DFT results

| Formula | Space group | Case | Theory | Vacuum work function [eV] |
|---|---|---|---|---|
| La5PtZn4 | P4/mmm | (101) surface, 14.5 Å film | r2SCAN | 3.1 |
| (001) Pt2Cu surface | #139 | 22.3 Å thick film | PBEsol | 5.8 |
| (110) HfTa4Nb5 surface | #123 | 9.3 Å thick film | r2SCAN | 4.7 |
| MgY2Se3 | - | (001) film, about 9 Å thick (on the ordered crystal's own axes), with Sc for the outermost Y | PBEsol | 2.5 |
| (110) Ca5Pd4Ag surface | #123 | 9.9 Å thick film | r2SCAN | 3.0 |
| (110) Y3ScAl4 surface | #123 | 4.9 Å thick film | r²SCAN+D3(BJ)-ATM | 3.1 |
| (100) IrGa2O6 surface | #58 | 9.0 Å thick film | PBEsol | 6.8 |
| (100) Sc2SbSe surface | #62 | 6.8 Å thick film | HSE06 | 4.2 |
| TiSe2 | - | (001) film, about 8 Å thick, with Te for the outermost Se | MGGAC | 5.2 |
| ordered Hf0.5Zr0.5STe | - | freestanding sheet | PBEsol | 5.1 |
| (001) TaNiGe surface | #62 | 10.7 Å thick film | HSE06 | 4.3 |
| (11-20) PdWP2 surface | #194 | 8.5 Å thick film | r²SCAN+SOC | 4.8 |
| (100) B19 MoRh surface | - | 13.1 Å thick film | PBEsol | 4.8 |
| (11-20) ordered ScSe0.5S0.5 surface | #194 | 5.5 Å thick film | PBEsol | 3.0 |
| (010) Sr2Ag2In surface | #15 | 12.2 Å thick film | MS-B86bl | 2.8 |
| Ta2WTiC4 | - | (100) film, about 9 Å thick, with Zr for the outermost Ti | PBEsol | 3.5 |